DFT results

At the r2SCAN meta-GGA level, the olivine-type Al2BeO4 (111) surface shows a surface energy of 2.0 J/m².
At the r2SCAN meta-GGA level, the rhombohedral Cs2IF (10-14) surface (R-3m, rhombohedral) shows a surface energy of 0.1 J/m².
At the r2SCAN meta-GGA level, the (100) surface of MnGe (P213) shows a surface energy of 1.0 J/m².
At the r2SCAN+rVV10 level, the tetragonal VCs4S4 (110) surface (P4_2/nmc, tetragonal) shows a surface energy of 0.2 J/m².
According to r2SCAN meta-GGA, the hexagonal NiVSi (10-10) surface (P-62m, hexagonal) has a surface energy of 2.8 J/m².
At the r2SCAN meta-GGA level, the monoclinic Al9Fe2 (10-2) surface (P2_1/c, monoclinic) shows a surface energy of 1.4 J/m².
According to r2SCAN meta-GGA, the (11-20) surface of Cs4BaI6 (R-3c) has a surface energy of 0.1 J/m².
At the r2SCAN+U level, the rhombohedral OsFeMg2O6 (10-17) surface (R3, rhombohedral) (remark: may be polar) shows a surface energy of 1.4 J/m².
According to r2SCAN meta-GGA, the cubic Co16Ti6Si7 (100) surface (Fm-3m, cubic) has a surface energy of 2.5 J/m².
At the r2SCAN meta-GGA level, the orthorhombic Fe2MnY3C6 (311) surface (Amm2, orthorhombic) shows a surface energy of 1.6 J/m².
At the r2SCAN meta-GGA level, the orthorhombic K6OSe2 (131) surface (Cmce, orthorhombic) shows a surface energy of 0.2 J/m².
At the r2SCAN meta-GGA level, the orthorhombic IrMnSi (111) surface (Pnma, orthorhombic) shows a surface energy of 2.0 J/m².
At the r2SCAN meta-GGA level, the hexagonal Pb3Zr8MgC6 (11-20) surface (P6_3/mcm, hexagonal) shows a surface energy of 1.7 J/m².
At the r2SCAN meta-GGA level, the trigonal Zr2MgYSrN5 (01-14) surface (P3m1, trigonal) shows a surface energy of 1.2 J/m².
According to r2SCAN+rVV10, the tetragonal SnZn2Co (112) surface (P4_2/mnm, tetragonal) (no spin) has a surface energy of 1.4 J/m².
According to r2SCAN meta-GGA, the orthorhombic Ni6WTa (001) surface (Pmm2, orthorhombic) (no spin) has a surface energy of 2.5 J/m².
According to r2SCAN meta-GGA, the (20-21) surface of dhcp FeH (P63/mmc) has a surface energy of 1.5 J/m².
According to r2SCAN meta-GGA, the cubic Ru3V (221) surface (Pm-3m, cubic) has a surface energy of 2.7 J/m².
At the r2SCAN meta-GGA level, the orthorhombic SnHgRb2 (311) surface (Cmcm, orthorhombic) (remark: perhaps lowered by a distortion) shows a surface energy of 0.3 J/m².
At the r2SCAN meta-GGA level, the monoclinic K3SiTe3 (110) surface (C2/m, monoclinic) shows a surface energy of 0.2 J/m².
According to r2SCAN+rVV10, the orthorhombic AlPS4 (001) surface (I222, orthorhombic) has a surface energy of 0.1 J/m².
At the r2SCAN meta-GGA level, the rhombohedral FeMn (0001) surface (R-3m, rhombohedral) shows a surface energy of 2.0 J/m².
At the r2SCAN+rVV10 level, the orthorhombic Co3Mo2ScGe3 (130) surface (Imm2, orthorhombic) (no spin) shows a surface energy of 2.7 J/m².
At the r2SCAN meta-GGA level, the tetragonal InSc2Ba3NaAs2O5 (116) surface (I-4m2, tetragonal) shows a surface energy of 0.9 J/m².